DFT results

Cs2MnI4 (space group P21/m) by r2SCAN+U+rVV10 -> distance to the next valence band of its spin 0.01 eV